Relaxed structures from a DFT study of Cl substituting for Al at the metastable form of the coincidence interface of Al-terminated θ-CuAl2(001) with N-terminated WC-type TaN(0001)

They can include metastable forms and reference structures, such as a clean host or a free molecule. Learned potentials proposed many of the starting structures, and made any amorphous part.

A periodic cell (Al69ClCu35N60Ta45), relaxed in r2SCAN with the first 48 atoms held:
210
Lattice="6.0007 6.0007 0 -12.0015 6.0007 0 1.5466 -1.2578 23.6513" pbc="T T T"
Al -7.892 7.924 0.047
Al -6.105 5.568 0.12
Cu -2.652 1.959 0.206
Cu -4.352 3.866 0.343
Cu -5.018 10.538 0.312
Cu 1.978 3.51 0.372
Ta -8.828 6.54 19.531
Ta 0.406 1.334 19.592
Ta -2.414 2.139 19.618
Ta -5.202 2.934 19.637
Ta 2.379 3.336 19.554
Ta -8.042 3.743 19.617
Ta -0.398 4.147 19.63
Ta 4.409 5.306 19.619
Ta -6.038 5.78 19.596
Ta 1.585 6.112 19.632
Ta -4.007 7.711 19.58
Ta -6.847 8.548 19.637
Ta -4.772 10.523 19.595
Ta -3.206 4.921 19.688
Ta -1.187 6.921 19.667
N 3.502 2.132 20.94
N -4.922 4.561 20.943
N -5.625 7.399 20.919
N 1.612 0.13 20.959
N -1.195 0.928 21.035
N -3.982 1.686 20.997
N 0.813 2.938 20.982
N -1.954 3.702 20.976
N 5.672 4.163 21.024
N 2.797 4.888 21.023
N -7.68 5.395 20.961
N 0.007 5.747 20.972
N -2.795 6.582 20.977
N -3.623 9.255 21.001
N -0.79 8.56 21.191
Al 0.096 -0.261 22.008
Al -0.747 2.615 22.022
Al -6.528 4.344 21.976
Al 3.145 6.457 22.017
Al -2.45 8.074 22.05
Al -5.279 8.895 21.996
Al 3.174 0.556 22.096
Al 2.391 3.307 22.133
Cu -4.434 6.116 22.146
Al 0.831 8.003 22.429
Cu -2.296 4.646 22.769
Al 0.194 5.395 22.819
Cu -0.266 2.58 0.218
Cu 0.588 7.701 0.6
Cu 4.318 4.429 0.676
Cu -1.965 4.678 0.656
Cu -8.531 5.194 0.689
Cu -5.379 7.985 0.713
Al -10.385 6.833 1.015
Al 2.28 5.917 1.401
Al -3.265 8.953 1.632
Al -3.908 6.053 1.681
Al -1.093 0.742 1.83
Al -1.297 6.942 2.011
Al 0.149 4.239 2.115
Al -5.933 3.813 2.227
Al -3.114 2.754 2.311
Al -7.165 6.752 2.286
Al -8.904 8.744 2.397
Al -6.01 9.87 2.384
Cu 0.822 1.914 3.06
Cu -8.086 4.633 3.088
Cu -2.136 4.857 3.102
Cu 0.832 7.597 3.122
Cu 3.905 4.856 3.203
Cu -5.078 7.713 3.15
Al -1.175 2.752 4.329
Al -9.231 6.725 4.263
Al -4.148 9.838 4.297
Al 5.94 5.783 4.372
Al -3.092 6.819 4.36
Al 2.873 6.781 4.361
Al -1.18 8.677 4.433
Al -4.243 3.791 4.457
Al 1.793 3.843 4.525
Al -6.074 5.656 4.455
Al -0.123 5.732 4.492
Al -7.237 8.661 4.52
Cu -8.162 4.803 5.497
Cu -2.167 4.801 5.495
Cu -5.147 7.758 5.52
Cu 0.825 7.719 5.642
Cu 0.84 1.753 5.664
Cu 3.906 4.755 5.68
Al -1.346 0.943 6.508
Al -3.167 8.805 6.534
Al -3.143 2.837 6.648
Al 2.962 2.642 6.745
Al -0.155 3.863 6.672
Al -10.142 5.721 6.717
Al -4.199 5.677 6.668
Al -6.177 3.769 6.761
Al 1.838 5.651 6.753
Al -7.127 6.781 6.776
Al -1.283 6.827 6.828
Al -6.088 9.742 6.798
Cu -8.183 4.735 7.985
Cu -2.078 4.682 7.952
Cu -5.015 7.722 7.966
Al 0.495 1.762 8.217
Al 1.001 7.709 8.219
Al 4.054 5.083 8.303
Cu -4.285 3.964 8.644
Cu -2.658 8.413 8.805
Cu -2.355 1.896 8.863
Al -4.492 10.054 8.945
Al -8.729 6.869 9.04
Al -6.099 5.723 9.126
Al 2.29 3.385 9.217
Al -3.397 6.236 9.185
Cu -6.903 8.861 9.231
Cu -6.531 3.235 9.277
Cu -0.225 3.925 9.297
Cu 1.913 5.852 9.34
Cu -0.889 6.546 9.319
Cl 0.173 0.326 9.966
Al -2.304 8.048 11.211
Al 2.002 1.662 11.343
Al -0.952 2.577 11.29
Al 4.05 3.709 11.328
Al 1.172 4.532 11.319
Al -9.282 4.974 11.28
Al -1.59 5.258 11.288
Al 3.14 6.658 11.32
Al -7.189 6.944 11.266
Al 0.462 7.327 11.253
Al -5.273 9.049 11.292
Al -6.335 4.149 11.394
Al -4.432 6.068 11.427
N 0.797 2.892 12.314
N 2.823 4.91 12.321
N -7.62 5.319 12.327
N -5.592 7.361 12.322
N -3.572 9.297 12.286
N -1.302 1.02 12.388
N -1.966 3.77 12.419
N 0.007 5.718 12.389
N -10.322 6.134 12.432
N -2.781 6.53 12.375
N 1.946 7.685 12.412
N -8.389 8.113 12.367
N -0.795 8.507 12.365
N -6.42 10.085 12.419
N -4.858 4.579 12.459
Ta 0.375 1.314 13.766
Ta -2.44 2.16 13.797
Ta -5.195 2.929 13.806
Ta 2.398 3.324 13.816
Ta -0.4 4.125 13.836
Ta -3.206 4.919 13.81
Ta 4.408 5.349 13.769
Ta -6.015 5.74 13.844
Ta 1.595 6.12 13.835
Ta -8.795 6.524 13.834
Ta -1.199 6.924 13.84
Ta -3.995 7.739 13.817
Ta -6.799 8.531 13.831
Ta -2.01 9.722 13.815
Ta -4.817 10.549 13.781
N 1.586 0.131 15.238
N -1.218 0.939 15.235
N 0.789 2.921 15.246
N 5.592 4.14 15.242
N 2.804 4.934 15.249
N -3.607 9.334 15.249
N -4.019 1.732 15.265
N 3.59 2.141 15.258
N -2.011 3.741 15.267
N -4.81 4.534 15.265
N -7.611 5.319 15.264
N -0.011 5.735 15.279
N -2.806 6.53 15.269
N -5.599 7.34 15.264
N -0.806 8.532 15.267
Ta 0.386 1.329 16.687
Ta -2.409 2.132 16.713
Ta -5.207 2.93 16.727
Ta 2.392 3.334 16.692
Ta -8.002 3.723 16.712
Ta -0.409 4.13 16.722
Ta -3.206 4.929 16.734
Ta 4.396 5.335 16.698
Ta -6.005 5.731 16.716
Ta 1.595 6.132 16.722
Ta -8.809 6.529 16.691
Ta -1.203 6.929 16.737
Ta -4.001 7.726 16.709
Ta -6.806 8.536 16.709
Ta -4.808 10.529 16.694
N 1.577 0.134 18.112
N -1.21 0.93 18.132
N 3.587 2.142 18.112
N 0.785 2.928 18.121
N 5.593 4.136 18.138
N 2.802 4.938 18.134
N -7.615 5.332 18.127
N -5.624 7.349 18.127
N -3.607 9.331 18.13
N -4.013 1.738 18.158
N -2.016 3.736 18.164
N -4.812 4.536 18.166
N -0.01 5.739 18.161
N -2.799 6.517 18.166
N -0.807 8.538 18.163

A periodic cell (Al69ClCu35N60Ta45), relaxed in r2SCAN with the first 48 atoms held:
210
Lattice="6.0007 6.0007 0 -12.0015 6.0007 0 1.5466 -1.2578 23.6513" pbc="T T T"
Al -7.892 7.924 0.047
Al -6.105 5.568 0.12
Cu -2.652 1.959 0.206
Cu -4.352 3.866 0.343
Cu -5.018 10.538 0.312
Cu 1.978 3.51 0.372
Ta -8.828 6.54 19.531
Ta 0.406 1.334 19.592
Ta -2.414 2.139 19.618
Ta -5.202 2.934 19.637
Ta 2.379 3.336 19.554
Ta -8.042 3.743 19.617
Ta -0.398 4.147 19.63
Ta 4.409 5.306 19.619
Ta -6.038 5.78 19.596
Ta 1.585 6.112 19.632
Ta -4.007 7.711 19.58
Ta -6.847 8.548 19.637
Ta -4.772 10.523 19.595
Ta -3.206 4.921 19.688
Ta -1.187 6.921 19.667
N 3.502 2.132 20.94
N -4.922 4.561 20.943
N -5.625 7.399 20.919
N 1.612 0.13 20.959
N -1.195 0.928 21.035
N -3.982 1.686 20.997
N 0.813 2.938 20.982
N -1.954 3.702 20.976
N 5.672 4.163 21.024
N 2.797 4.888 21.023
N -7.68 5.395 20.961
N 0.007 5.747 20.972
N -2.795 6.582 20.977
N -3.623 9.255 21.001
N -0.79 8.56 21.191
Al 0.096 -0.261 22.008
Al -0.747 2.615 22.022
Al -6.528 4.344 21.976
Al 3.145 6.457 22.017
Al -2.45 8.074 22.05
Al -5.279 8.895 21.996
Al 3.174 0.556 22.096
Al 2.391 3.307 22.133
Cu -4.434 6.116 22.146
Al 0.831 8.003 22.429
Cu -2.296 4.646 22.769
Al 0.194 5.395 22.819
Cu -0.273 2.626 0.231
Cu 0.606 7.695 0.603
Cu 4.351 4.404 0.67
Cu -1.973 4.704 0.656
Cu -8.518 5.214 0.691
Cu -5.363 8.001 0.706
Al -10.358 6.847 0.991
Al 2.328 5.941 1.395
Al -3.241 8.975 1.599
Al -1.04 0.716 1.73
Al -3.894 6.058 1.695
Al -1.281 7.006 2.046
Al 0.152 4.363 2.063
Al -3.049 2.786 2.315
Al -5.872 3.835 2.256
Al -7.112 6.788 2.285
Al -8.847 8.787 2.37
Al -5.946 9.913 2.4
Cu 0.826 2.017 2.95
Cu -8.038 4.654 3.072
Cu -2.088 4.906 3.121
Cu 0.886 7.637 3.139
Cu -5.017 7.751 3.141
Cu 3.946 4.909 3.162
Al -9.202 6.758 4.139
Al -1.158 2.807 4.345
Al -4.084 9.865 4.338
Al 1.815 3.987 4.434
Al -5.976 5.721 4.448
Al 5.956 5.819 4.363
Al 2.941 6.828 4.402
Al -3.044 6.859 4.4
Al -4.167 3.833 4.47
Al -0.081 5.782 4.532
Al -7.202 8.694 4.494
Al -1.122 8.72 4.462
Cu 0.836 1.834 5.457
Cu -2.107 4.829 5.527
Cu -8.102 4.865 5.456
Cu -5.068 7.843 5.521
Cu 3.937 4.812 5.642
Cu 0.906 7.772 5.664
Al 2.81 2.677 6.531
Al -10.083 5.955 6.603
Al -5.93 9.992 6.608
Al -1.175 0.924 6.66
Al -3.025 2.859 6.671
Al -6.11 3.861 6.744
Al -4.142 5.763 6.707
Al -7.093 6.865 6.723
Al -3.071 8.854 6.705
Al -0.093 3.722 6.807
Al 1.965 5.678 6.838
Al -1.194 6.843 6.812
Cu -8.142 4.863 7.866
Cu -5.053 7.898 7.937
Cu -2.063 4.804 7.999
Al 1.035 7.814 8.198
Cu -7.543 8.974 8.184
Cu -4.247 4.055 8.701
Cu -2.247 2.027 8.916
Al -4.725 10.816 8.878
Al 0.316 1.486 8.991
Al 4.259 5.456 8.972
Al -8.868 6.89 8.991
Al 2.213 3.534 9.072
Al -6.091 5.683 9.098
Al -3.333 6.567 9.142
Cu -6.648 3.232 9.199
Cu -3.061 9.044 9.215
Cu -0.244 3.987 9.33
Cu -0.849 6.622 9.312
Cu 1.757 5.941 9.359
Cl -6.259 8.66 10.104
Al 1.985 1.734 11.262
Al -0.883 2.593 11.273
Al 4.008 3.798 11.318
Al 1.168 4.553 11.328
Al -9.299 4.779 11.257
Al -1.593 5.264 11.267
Al 5.939 5.728 11.262
Al 3.125 6.602 11.29
Al -7.152 6.886 11.344
Al 0.451 7.313 11.28
Al -2.396 8.093 11.31
Al -6.353 4.134 11.376
Al -4.477 6.115 11.418
N -1.23 0.955 12.318
N -7.662 5.29 12.316
N -10.418 6.117 12.299
N -8.394 8.126 12.301
N 0.805 2.914 12.351
N -1.953 3.751 12.402
N 5.511 4.228 12.437
N -4.864 4.568 12.441
N 2.785 4.927 12.382
N -0.006 5.72 12.401
N -2.793 6.503 12.361
N 1.966 7.672 12.408
N -0.791 8.496 12.354
N -3.542 9.297 12.429
N -5.63 7.242 12.468
Ta 0.382 1.331 13.807
Ta -2.433 2.152 13.785
Ta -5.192 2.922 13.801
Ta 2.393 3.321 13.821
Ta -0.406 4.126 13.84
Ta -3.211 4.907 13.8
Ta 4.375 5.351 13.835
Ta 1.587 6.124 13.847
Ta -8.826 6.519 13.795
Ta -1.208 6.918 13.841
Ta -4.026 7.732 13.802
Ta -6.797 8.536 13.778
Ta -2.011 9.713 13.835
Ta -4.824 10.509 13.77
Ta -6.027 5.713 13.863
N 1.578 0.122 15.233
N 3.592 2.129 15.236
N 5.585 4.134 15.241
N -3.617 9.326 15.25
N -1.219 0.946 15.257
N -4.014 1.733 15.263
N 0.787 2.925 15.256
N -2.016 3.732 15.262
N -4.809 4.523 15.268
N 2.785 4.929 15.27
N -7.635 5.326 15.268
N -0.018 5.733 15.286
N -2.814 6.521 15.271
N -5.617 7.333 15.26
N -0.806 8.522 15.273
Ta 0.385 1.327 16.696
Ta -2.411 2.131 16.715
Ta -5.211 2.928 16.727
Ta 2.391 3.329 16.696
Ta -8.008 3.72 16.715
Ta -0.413 4.129 16.726
Ta -3.21 4.926 16.731
Ta 4.392 5.332 16.712
Ta -6.012 5.726 16.717
Ta 1.59 6.131 16.729
Ta -8.816 6.526 16.68
Ta -1.21 6.926 16.736
Ta -4.009 7.72 16.705
Ta -6.811 8.531 16.698
Ta -4.812 10.525 16.691
N 1.577 0.131 18.112
N -1.212 0.93 18.137
N 3.586 2.139 18.109
N 0.784 2.928 18.124
N 5.591 4.132 18.139
N 2.798 4.937 18.138
N -7.619 5.331 18.128
N -5.628 7.348 18.126
N -3.61 9.328 18.129
N -4.014 1.738 18.159
N -2.018 3.735 18.165
N -4.814 4.534 18.167
N -0.012 5.738 18.163
N -2.803 6.515 18.166
N -0.809 8.535 18.164

A periodic cell (Al69ClCu35N60Ta45), relaxed in r2SCAN with the first 48 atoms held:
210
Lattice="6.0007 6.0007 0 -12.0015 6.0007 0 1.5466 -1.2578 23.6513" pbc="T T T"
Al -7.892 7.924 0.047
Al -6.105 5.568 0.12
Cu -2.652 1.959 0.206
Cu -4.352 3.866 0.343
Cu -5.018 10.538 0.312
Cu 1.978 3.51 0.372
Ta -8.828 6.54 19.531
Ta 0.406 1.334 19.592
Ta -2.414 2.139 19.618
Ta -5.202 2.934 19.637
Ta 2.379 3.336 19.554
Ta -8.042 3.743 19.617
Ta -0.398 4.147 19.63
Ta 4.409 5.306 19.619
Ta -6.038 5.78 19.596
Ta 1.585 6.112 19.632
Ta -4.007 7.711 19.58
Ta -6.847 8.548 19.637
Ta -4.772 10.523 19.595
Ta -3.206 4.921 19.688
Ta -1.187 6.921 19.667
N 3.502 2.132 20.94
N -4.922 4.561 20.943
N -5.625 7.399 20.919
N 1.612 0.13 20.959
N -1.195 0.928 21.035
N -3.982 1.686 20.997
N 0.813 2.938 20.982
N -1.954 3.702 20.976
N 5.672 4.163 21.024
N 2.797 4.888 21.023
N -7.68 5.395 20.961
N 0.007 5.747 20.972
N -2.795 6.582 20.977
N -3.623 9.255 21.001
N -0.79 8.56 21.191
Al 0.096 -0.261 22.008
Al -0.747 2.615 22.022
Al -6.528 4.344 21.976
Al 3.145 6.457 22.017
Al -2.45 8.074 22.05
Al -5.279 8.895 21.996
Al 3.174 0.556 22.096
Al 2.391 3.307 22.133
Cu -4.434 6.116 22.146
Al 0.831 8.003 22.429
Cu -2.296 4.646 22.769
Al 0.194 5.395 22.819
Cu -0.259 2.566 0.212
Cu -1.978 4.676 0.64
Cu 0.565 7.705 0.598
Cu 4.322 4.399 0.683
Cu -8.528 5.131 0.689
Cu -5.416 7.982 0.735
Al -10.371 6.814 0.999
Al 2.257 5.906 1.345
Al -3.933 6.056 1.684
Al -3.299 8.913 1.655
Al -1.105 0.71 1.784
Al -1.326 6.906 2.006
Al 0.106 4.22 2.1
Al -6.008 3.776 2.203
Al -3.187 2.698 2.309
Al -7.207 6.703 2.288
Al -8.929 8.712 2.4
Al -6.009 9.862 2.404
Cu 0.778 1.882 3.01
Cu -8.149 4.585 3.116
Cu -2.206 4.816 3.069
Cu 0.782 7.559 3.131
Cu 3.86 4.841 3.165
Cu -5.134 7.677 3.182
Al -1.253 2.663 4.248
Al -9.283 6.671 4.208
Al -4.337 3.746 4.442
Al 5.862 5.728 4.393
Al 2.808 6.726 4.399
Al -3.144 6.792 4.371
Al -4.186 9.747 4.389
Al 1.687 3.821 4.485
Al -6.137 5.631 4.48
Al -0.201 5.702 4.468
Al -7.276 8.605 4.518
Al -1.234 8.631 4.459
Cu -8.224 4.736 5.527
Cu -2.267 4.745 5.452
Cu 0.751 1.693 5.607
Cu 3.785 4.685 5.616
Cu -5.178 7.755 5.564
Cu 0.777 7.664 5.663
Al -0.271 3.753 6.484
Al -1.379 0.771 6.614
Al 2.865 2.564 6.643
Al -3.18 2.782 6.59
Al -10.233 5.698 6.615
Al -4.269 5.671 6.668
Al -6.256 3.754 6.767
Al -1.276 6.698 6.804
Al -7.206 6.75 6.779
Al -3.169 8.703 6.77
Al -6.283 9.761 6.843
Al 1.851 5.563 6.872
Cu -2.148 4.673 7.952
Cu -8.324 4.755 7.99
Cu -5.176 7.758 7.985
Al 0.865 7.679 8.243
Al 0.551 1.727 8.263
Cu -2.645 1.711 8.639
Cu -4.426 3.984 8.606
Cu 0.244 4.518 8.666
Al 4.431 5.36 9.006
Al -8.91 6.864 9.037
Al -4.936 10.706 8.984
Al 2.467 3.483 9.144
Al -6.186 5.697 9.105
Al -3.425 6.406 9.105
Cu -7.032 8.784 9.219
Cu -0.818 9.168 9.244
Cu -3.335 8.891 9.296
Cu -1.007 6.552 9.371
Cu 1.963 5.923 9.454
Cl -0.938 2.546 10.01
Al -9.21 4.921 11.194
Al -7.198 6.955 11.234
Al 0.501 7.284 11.24
Al -2.273 8.028 11.24
Al -5.176 8.933 11.192
Al 2.005 1.809 11.334
Al 4.031 3.735 11.319
Al 5.923 5.767 11.325
Al -6.336 4.137 11.36
Al 1.244 4.51 11.37
Al -1.644 5.228 11.357
Al -4.431 6.064 11.395
Al 3.231 6.649 11.372
N 1.594 0.143 12.284
N -7.63 5.328 12.31
N -5.591 7.36 12.31
N -3.59 9.335 12.348
N -6.369 10.12 12.341
N -1.205 0.863 12.426
N 0.891 2.95 12.414
N -4.864 4.585 12.441
N 2.849 4.918 12.39
N 0.019 5.71 12.354
N -2.794 6.54 12.378
N 1.983 7.683 12.399
N -8.366 8.122 12.356
N -0.773 8.508 12.361
N -2.009 3.815 12.499
Ta -2.396 2.172 13.75
Ta 0.38 1.36 13.781
Ta -5.178 2.932 13.798
Ta 2.423 3.332 13.845
Ta -8.005 3.73 13.811
Ta -0.397 4.123 13.807
Ta -3.207 4.929 13.823
Ta 4.408 5.333 13.847
Ta -6.019 5.746 13.829
Ta 1.608 6.131 13.84
Ta -8.807 6.531 13.802
Ta -1.188 6.931 13.839
Ta -3.994 7.746 13.817
Ta -6.784 8.534 13.816
Ta -4.795 10.541 13.804
N 1.592 0.138 15.239
N -3.6 9.339 15.25
N -1.205 0.946 15.25
N -4 1.744 15.256
N 3.608 2.128 15.251
N 0.798 2.934 15.254
N -2.006 3.744 15.257
N 5.611 4.133 15.257
N -4.814 4.537 15.264
N 2.8 4.945 15.279
N -7.613 5.329 15.251
N -0.005 5.739 15.278
N -2.801 6.54 15.273
N -5.599 7.342 15.258
N -0.798 8.538 15.26
Ta 0.393 1.334 16.692
Ta -2.404 2.137 16.706
Ta -5.202 2.934 16.722
Ta 2.398 3.336 16.702
Ta -7.997 3.726 16.711
Ta -0.405 4.136 16.717
Ta -3.204 4.933 16.733
Ta 4.402 5.338 16.717
Ta -6.002 5.732 16.711
Ta 1.598 6.14 16.723
Ta -8.805 6.53 16.684
Ta -1.199 6.933 16.734
Ta -3.997 7.727 16.71
Ta -6.8 8.535 16.709
Ta -4.8 10.532 16.7
N 1.581 0.136 18.112
N -1.208 0.935 18.135
N 3.591 2.14 18.111
N 0.787 2.932 18.123
N 5.597 4.135 18.142
N 2.802 4.941 18.14
N -7.613 5.333 18.124
N -5.622 7.348 18.126
N -3.603 9.332 18.129
N -4.009 1.741 18.156
N -2.014 3.738 18.163
N -4.811 4.538 18.165
N -0.008 5.741 18.16
N -2.797 6.52 18.166
N -0.805 8.54 18.161

A periodic cell (Al69ClCu35N60Ta45), relaxed in r2SCAN with the first 48 atoms held:
210
Lattice="6.0007 6.0007 0 -12.0015 6.0007 0 1.5466 -1.2578 23.6513" pbc="T T T"
Al -7.892 7.924 0.047
Al -6.105 5.568 0.12
Cu -2.652 1.959 0.206
Cu -4.352 3.866 0.343
Cu -5.018 10.538 0.312
Cu 1.978 3.51 0.372
Ta -8.828 6.54 19.531
Ta 0.406 1.334 19.592
Ta -2.414 2.139 19.618
Ta -5.202 2.934 19.637
Ta 2.379 3.336 19.554
Ta -8.042 3.743 19.617
Ta -0.398 4.147 19.63
Ta 4.409 5.306 19.619
Ta -6.038 5.78 19.596
Ta 1.585 6.112 19.632
Ta -4.007 7.711 19.58
Ta -6.847 8.548 19.637
Ta -4.772 10.523 19.595
Ta -3.206 4.921 19.688
Ta -1.187 6.921 19.667
N 3.502 2.132 20.94
N -4.922 4.561 20.943
N -5.625 7.399 20.919
N 1.612 0.13 20.959
N -1.195 0.928 21.035
N -3.982 1.686 20.997
N 0.813 2.938 20.982
N -1.954 3.702 20.976
N 5.672 4.163 21.024
N 2.797 4.888 21.023
N -7.68 5.395 20.961
N 0.007 5.747 20.972
N -2.795 6.582 20.977
N -3.623 9.255 21.001
N -0.79 8.56 21.191
Al 0.096 -0.261 22.008
Al -0.747 2.615 22.022
Al -6.528 4.344 21.976
Al 3.145 6.457 22.017
Al -2.45 8.074 22.05
Al -5.279 8.895 21.996
Al 3.174 0.556 22.096
Al 2.391 3.307 22.133
Cu -4.434 6.116 22.146
Al 0.831 8.003 22.429
Cu -2.296 4.646 22.769
Al 0.194 5.395 22.819
Cu -0.271 2.623 0.24
Cu 0.575 7.705 0.608
Cu 4.325 4.396 0.658
Cu -1.982 4.697 0.662
Cu -8.52 5.179 0.687
Cu -5.387 7.994 0.709
Al -10.353 6.84 0.992
Al 2.292 5.94 1.347
Al -3.265 8.95 1.601
Al -1.054 0.69 1.692
Al -3.915 6.046 1.694
Al -1.313 6.97 2.043
Al 0.124 4.346 2.093
Al -5.935 3.831 2.247
Al -3.1 2.748 2.322
Al -7.173 6.752 2.283
Al -8.895 8.759 2.375
Al -5.99 9.893 2.387
Cu 0.779 1.985 2.968
Cu -8.108 4.636 3.098
Cu -2.141 4.873 3.135
Cu 3.883 4.905 3.125
Cu -5.072 7.719 3.128
Cu 0.817 7.632 3.159
Al -9.249 6.745 4.198
Al 5.89 5.818 4.332
Al -4.145 9.825 4.339
Al -1.221 2.785 4.36
Al 1.74 3.955 4.448
Al -3.108 6.826 4.395
Al 2.867 6.826 4.403
Al -4.239 3.812 4.472
Al -6.083 5.682 4.467
Al -7.266 8.66 4.461
Al -1.206 8.702 4.468
Al -0.152 5.766 4.559
Cu 0.769 1.806 5.486
Cu -8.204 4.826 5.507
Cu -5.133 7.799 5.489
Cu -2.184 4.801 5.553
Cu 3.845 4.797 5.576
Cu 0.819 7.765 5.688
Al 2.767 2.67 6.544
Al -6.057 9.913 6.514
Al -10.234 5.876 6.625
Al -1.261 0.87 6.652
Al -3.105 2.816 6.681
Al -4.243 5.723 6.695
Al -7.224 6.853 6.703
Al -0.167 3.702 6.831
Al -6.24 3.829 6.763
Al -1.305 6.833 6.815
Al -3.163 8.857 6.785
Al 1.922 5.675 6.855
Cu -5.179 7.903 7.892
Cu -2.156 4.793 8.023
Cu -8.28 4.891 7.983
Al 0.886 7.797 8.221
Cu -7.568 9.029 8.218
Cu -4.309 3.983 8.736
Al -5.12 10.674 8.847
Cu -2.39 1.991 8.94
Al -6.079 5.643 8.938
Al 0.147 1.478 8.978
Al 4.153 5.413 8.995
Al -9.219 6.856 8.958
Al 2.119 3.514 9.07
Al -3.439 6.605 9.109
Cu -6.873 3.256 9.245
Cu -0.315 3.987 9.349
Cu -0.956 6.617 9.345
Cu 1.694 5.938 9.37
Cu -3.409 9.08 9.358
Cl -6.865 7.878 10.109
Al -9.12 4.972 11.207
Al 5.938 5.762 11.226
Al -2.277 8.038 11.241
Al 2.015 1.738 11.316
Al -0.89 2.588 11.29
Al 3.916 3.704 11.313
Al 1.167 4.534 11.338
Al -1.572 5.247 11.293
Al 3.114 6.588 11.289
Al 0.466 7.284 11.284
Al -5.105 8.871 11.33
Al -6.373 4.167 11.403
Al -4.428 6.097 11.44
N -6.395 10.104 12.248
N -1.227 0.931 12.317
N -10.42 6.105 12.298
N 3.512 2.198 12.441
N 0.787 2.911 12.366
N -1.952 3.742 12.42
N -4.844 4.567 12.424
N 2.793 4.928 12.387
N -7.621 5.265 12.368
N 0.005 5.712 12.414
N -2.758 6.505 12.368
N -5.484 7.348 12.436
N 1.975 7.667 12.413
N -0.764 8.49 12.358
N -3.564 9.331 12.383
Ta 0.383 1.321 13.809
Ta -2.426 2.142 13.79
Ta -5.181 2.928 13.799
Ta 2.386 3.329 13.845
Ta -7.999 3.72 13.822
Ta -3.2 4.904 13.807
Ta 4.395 5.329 13.81
Ta -6.02 5.754 13.8
Ta -8.793 6.531 13.761
Ta -1.188 6.917 13.848
Ta -3.97 7.73 13.85
Ta -6.804 8.512 13.765
Ta -4.802 10.529 13.794
Ta -0.403 4.12 13.851
Ta 1.598 6.121 13.853
N 1.593 0.127 15.23
N -1.216 0.931 15.248
N 3.597 2.129 15.233
N 5.595 4.125 15.234
N -7.612 5.329 15.241
N -5.601 7.339 15.25
N -4.006 1.733 15.265
N 0.784 2.918 15.268
N -2.012 3.727 15.267
N -4.807 4.533 15.258
N 2.803 4.935 15.27
N -0.008 5.731 15.292
N -2.796 6.516 15.28
N -0.793 8.528 15.271
N -3.606 9.341 15.263
Ta 0.39 1.323 16.697
Ta -2.407 2.128 16.717
Ta -5.204 2.931 16.724
Ta 2.395 3.329 16.701
Ta -7.999 3.725 16.711
Ta -0.409 4.127 16.73
Ta -3.206 4.926 16.733
Ta 4.4 5.328 16.708
Ta -6.004 5.73 16.701
Ta 1.597 6.131 16.731
Ta -8.806 6.526 16.673
Ta -1.201 6.928 16.74
Ta -4 7.723 16.714
Ta -6.804 8.531 16.694
Ta -4.806 10.526 16.693
N 1.582 0.132 18.11
N -1.21 0.928 18.135
N 3.591 2.137 18.107
N 0.786 2.926 18.126
N 5.594 4.131 18.138
N 2.803 4.936 18.138
N -7.614 5.334 18.122
N -5.625 7.347 18.123
N -3.605 9.331 18.131
N -4.011 1.738 18.159
N -2.017 3.734 18.166
N -4.812 4.536 18.165
N -0.009 5.738 18.164
N -2.798 6.515 18.168
N -0.805 8.538 18.163
